| crystal | case | theory | remark | dTS(H–O) of the bond formed in the reaction [Å] | dTS(O–Hf) of the bond formed in the reaction [Å] | dTS(O–H) of the bond cleaved in the reaction [Å] | smallest of the 3 scissile oxygen–hafnium bond distances at the transition state [Å] | longest oxygen–hafnium distance in the transition state among the 3 such bonds broken in the reaction [Å] | lower limit of the transition-state imaginary frequency [cm^-1] |
|---|---|---|---|---|---|---|---|---|---|
| amorphous HfO2 with 6.7×10¹⁴ OH/cm² | reaction CHO2* + H2O → HCOOH + OH* at a full inhibitor layer of HCOOH (bound by HCOOH + OH* → CHO2* + H2O; 6.7 per nm²), supercell area of 1.19 nm² | r²SCAN+rVV10 | an unconfirmed saddle; one patch of a glass that a learned potential made | 1.03 | 2.31 | 1.60 | 2.16 | 4.30 | 77 |